{"formula": "Ba2VS2Se2", "sg": "I4/mmm", "xc": "DFT (PBEsol)", "atomic volume [A^3/atom]": 24.7}
{"formula": "TiSTe", "sg": "C2/m", "xc": "DFT-LDA", "electronic density of states near the Fermi level (within about 0.2 eV) [states/eV per atom]": 0.348}
{"formula": "LuAlBr4Cl2", "sg": "C2", "xc": "HSE06+D3", "atomic volume [A^3/atom]": 29.8}
{"formula": "Mg3Pt2Cu", "sg": "P4/mmm", "xc": "DFT (PBEsol)", "formation enthalpy [eV per atom]": -0.56}
{"formula": "ScCuTe2", "sg": "P-42_1m", "xc": "RS-DDH", "calculated lowest direct bandgap [eV]": 0.756}
{"formula": "Rb2HgSe2", "sg": "I4/mmm", "xc": "r2SCAN meta-GGA", "electron band mass [m0]": 0.42}
{"formula": "Cu2HgSiSeS3", "sg": "Cm", "xc": "DFT (PBEsol)", "direction-averaged hole mass m_h (harmonic mean) [m0]": 0.279, "Hill shear modulus [GPa]": 28.78, "Hill Young's modulus E_H [GPa]": 77.13, "highest zone-center phonon frequency of the computed cell [cm^-1]": 486.6, "energy relative to the composition-weighted average of Cu2HgSiS4 and Cu2HgSiSe4 in their I-42m forms [meV per atom]": 3.569, "Poisson's ratio (Voigt–Reuss–Hill average)": 0.340}
{"formula": "ScAg2Ga2", "sg": "I4/mmm", "xc": "DFT (PBEsol)", "formation enthalpy [eV per atom]": -0.26}
{"formula": "NiZnTe", "sg": "F-43m", "xc": "MACE-MPA-0 (machine-learned potential)", "incompressibility [GPa]": 79}
{"formula": "NbRuCo2", "sg": "P4/mmm", "case": "on the lattice of VRuCo2", "xc": "PET-OMat-S (machine-learned potential)", "remark": "without LO-TO splitting", "maximum zone-center phonon frequency (no LO-TO splitting) [cm^-1]": 304}
{"formula": "GeSn2Te3", "sg": "P-3m1", "xc": "DFT-LDA", "atomic volume [A^3/atom]": 28.3}
{"formula": "Ca2AuMg", "sg": "P4/mmm", "xc": "rev-vdW-DF2", "atomic volume [A^3/atom]": 26.3}